The reaction Si2H5* → SiH(SiH3)* + H* (decomposition of an adsorbed fragment; the group's H moves to a surface Ge atom that is bonded to its site, and its Si atom bonds to a surface Ge atom that is bonded to its site) at neighbouring atoms of two dimers in one row (Ge-Si2H5 and Ge-H) on otherwise clean Ge(001)-2×1 (2.56 nm² cell) was studied in r²SCAN+rVV10 (remark: not checked against measurements; a state with two lone dangling bonds may have a lower, spin-polarized form), where its reaction energy equals 0.13 eV.

SiBr2CH3(ads) → SiBrCH3(ads) + Br(ads) on clean Si-terminated ZrSi2(021), axes c < a < b was studied in rev-vdW-DF2 (remark: not checked against measurements), where its reaction energy (each species adsorbed separately) equals -0.70 eV.

Within r²SCAN on r²SCAN+rVV10 geometries, the reaction Hf-O + H2S → Hf-SH + H-O of one molecule with one Hf-O bond in non-crystalline HfO2 (at one 2.01 Å bond picked as typical, with the attacked Hf bonded to 5 O, and the leaving O to 3 Hf at angles of 104° and 137° to the bond) (remark: the same calculation in r2SCAN+rVV10 missed its lab check on reaction energies; a learned potential made the glass; other bonds change too; the search is unsure in glasses with a metal; the attacked bond doesn't fully break) is found to have a reaction energy (from the free gas and the empty glass, negative if favourable) of 2.85 eV.

Within r²SCAN+rVV10//rev-vdW-DF2, CH3CH2I* → CH3CHI* + H* on Ir(111) precovered with 2.9 PF3/nm² (1.03 nm² cell) (remark: not checked against measurements; an adsorbed state may be short-lived) is found to have a reaction energy (each species adsorbed separately) of 0.07 eV.

Within RPBE//r²SCAN+rVV10, the reaction OH* + N2H4 → NHNH2* + H2O (surface group's replacement) on hydroxylated rutile-phase SnO2(110) bearing 4.7 terminal and 4.7 bridging OH groups per nm² (1.29 nm² cell) (remark: not checked against measurements; other bonds change too; sensitive to the slab's thickness) is found to have a reaction energy (from the separated reactants to the separated products) of -0.10 eV and a desorption energy of the gaseous product of -0.44 eV.

Within RPBE//rev-vdW-DF2, the reaction Al(CH3CH(CH2)CH3)I* → Al(CH3CH(CH2)CH3)* + I* on Al/Cu-terminated θ-CuAl2(101) (remark: this method puts whole depositions too far uphill) is found to have a reaction energy (each species adsorbed separately) of -0.24 eV.

the reaction HfCl* → Hf* + Cl* on Hf/N-terminated HfN(100) was studied in optB88-vdW//rev-vdW-DF2 (remark: this method puts whole depositions too far uphill), where its reaction energy (each species adsorbed separately) equals 0.52 eV.

Within RPBE//rev-vdW-DF2, the reaction Ti(CH3)2Cp2* + H* → Ti(CH3)2(Cp)* + CpH* on Si/Ti-terminated C54-TiSi2(131) (axes a < b < c) (remark: this method puts whole depositions too far uphill) is found to have a reaction energy (each species adsorbed separately) of -0.69 eV.

The reaction N-SiHCl2* + N → N-SiCl2* + NH (hydrogen abstraction by a radical; following N-H* + SiHCl3 → N-SiHCl2* + HCl; the grafted Si is bonded to one NH of the surface) on β-Si3N4(0001) with 6.0 NH2 and 6.0 NH per nm² (1.50 nm² cell) was studied in RPBE//r²SCAN+rVV10 (remark: not checked against measurements), where its reaction energy (from the separated reactants to the separated products) equals 0.01 eV, its reaction energy (from the separated reactants to the adsorbed products, before desorption) equals 0.03 eV and its desorption energy of the gaseous product equals -0.02 eV.

the reaction AlH(CH3)2Cl* + RuCl3* → Al(CH3)2Cl* + RuHCl3* on the Al/Ru-terminated RuAl(110) surface was studied in optB88-vdW//rev-vdW-DF2 (remark: this method puts whole depositions too far uphill), where its reaction energy (each species adsorbed separately) equals -0.76 eV.

the reaction AlH(CH3)2* → AlH(CH3)* + CH3* on Al/Ni-terminated NiAl(110) precovered with 1.2 iPr-amd per nm² (1.64 nm² cell, iPr-amd: N,N'-diisopropylacetamidinate) was studied in r²SCAN+rVV10//rev-vdW-DF2 (remark: this method puts whole depositions too far uphill), where its reaction energy (each species adsorbed separately) equals 0.08 eV.

Within optB88-vdW//rev-vdW-DF2, the reaction Hdmap* → dmap* + H* on Al-terminated Ni2Al3(10-11) (Hdmap: 1-dimethylamino-2-propanol, dmap: 1-dimethylamino-2-propoxide) (remark: not checked against measurements) is found to have a reaction energy (each species adsorbed separately) of -1.85 eV.